HSE predicts that CaMnOS (Cmc21, #36) (remark: not the ground state) has a computed largest E_g near the Fermi energy of 2.846 eV, a computed HOMO-LUMO gap of 2.846 eV and a largest local magnetic moment (spin contribution) of 4.153 μB.
LDA predicts that Bi substituting for Te in Hf2Se3Te (C2/m) (1 in 4) has a mean density of states in a window of roughly ±0.4 eV centred on E_F of 0.257 states/eV per atom.
r²SCAN gives a neutral V_Co center in MnFe4Co3 (R-3m, #166) (32-atom supercell) a mean radial displacement of the defect's first coordination shell (positive outward) of -0.081 Å and a maximum host-atom displacement of 0.122 Å.
PET-OMat-S (machine-learned potential) gives RhNiCu2 (I-4m2, #119) a lowest zone-center optical phonon frequency (negative if imaginary) of 161.4 cm-1.
GGA-PBEsol gives RuCo2Ni(11-20) (R3m, #160) (6.3 Å slab) a mean nearest-neighbour (NN) spacing of 2.370 Å, a film thickness (nucleus to nucleus) of 5.000 Å and a minimum distance between any two atoms of 2.302 Å.
HSE12 predicts that Ba2Sn3O8 (C2/m, #12) has a computed E_g (direct) of 4.918 eV and a hole effective mass m_h* harmonically averaged over directions of 1.909 m_e.
HISS gives La2Ni2Ag(1 0 1) (P4/mbm, #127) (11.8 Å slab) a mean density of states in a window of roughly ±0.2 eV centred on E_F of 0.543 states/eV per atom.
GGA-PBEsol gives CaAg3Ga3(0 0 1) (P21/m, #11) (8.9 Å slab) a specific surface energy of 0.96 J/m².
MACE-MPA-0 (machine-learned potential) predicts that ordered Ba0.5Sr0.5MgBi2(1 0 0) (I4mm, #107) (9.3 Å slab) has a specific surface energy of 0.48 J/m².
LDA gives Fe2CoNi (R3m, #160) a mean density of states in a window of roughly ±0.2 eV centred on E_F of 1.240 states/eV per atom, a mean carrier speed at the Fermi energy of 2.251 10⁵ m/s, a degree of spin polarisation around E_F of -55.67 % and a largest local magnetic moment (spin contribution) of 2.476 μB.
LDA predicts that a Pb_Sn center in half-Heusler TaCoSn (F-43m, #216) (substituted fraction x = 1/8) has a ΔE_sub of 1.16 eV.
GGA-PBEsol predicts that a Mo_Nb center in L21 NbCo2Al (substituted fraction x = 1/8) has a mean density of states in a window of roughly ±0.4 eV centred on E_F of 0.568 states/eV per atom, a degree of spin polarisation around E_F of 1.69 %, a total spin moment per cell of 16.76 μB and a largest local magnetic moment (spin contribution) of 1.071 μB.
HSE gives Pb substituting for Sn in Ta6CoSn2 (P31m) (1 in 6) (remark: doubtful: it includes the strain energy of another functional's geometry) a ΔE_sub of 1.18 eV.
LDA predicts that NiCu4Al2(0 1 0) (Cm, #8) (8.9 Å slab) has an E_vac − E_F of 4.78 eV.
LDA predicts that a neutral V_Pd center in ScPdGa4 (P21/m, #11) (24-atom supercell) has a mean density of states in a window of roughly ±0.4 eV centred on E_F of 0.357 states/eV per atom.
SOGGA11 gives V substituting for As (6-fold site) in α-As2Te3 (C2/m) (1 in 12) (remark: doubtful: it includes the strain energy of another functional's geometry) a ΔE_sub of -1.16 eV.
GGA-PBEsol gives a neutral V_O center in SnGeSiO6 (P312, #149) (27-atom host supercell, chemical potentials taken from the elemental phases) a formation energy of 4.60 eV.
HSE gives the (010) surface of K2Li2HfSe4 (C2/m) (6.0 Å film) an IP of 3.66 eV.
r²SCAN gives Ti4Fe5Ga(1 0 1) (P4/mmm, #123) (5.7 Å slab) (remark: doubtful) a specific surface energy of 2.32 J/m².
OFR2 predicts that a neutral Zr vacancy in ZrCuGa (F-43m) (48-atom cell, from the pure elements) (remark: doubtful: it includes the strain energy of another functional's geometry) has a formation energy of 4.29 eV.
HSE gives TiGeO4(1 0 0) (C2/m, #12) (9.3 Å slab) an electron affinity χ of 3.57 eV.
r²SCAN predicts that a neutral V_Sb center in K4Ag2SbBi (Amm2, #38) (32-atom supercell) (remark: doubtful: the moment doesn't fit the electron count, so bands are partly filled on this k-mesh) has a total spin moment per cell of 0.500 μB and a largest local magnetic moment (spin contribution) of 0.019 μB.
r²SCAN predicts that Ta2W3Mo3 (Pmm2) has a mean density of states in a window of roughly ±0.4 eV centred on E_F of 0.442 states/eV per atom.
HSE gives Y6GeTe3Se2 (C2/m) a volume of 26.7 Å³ per atom.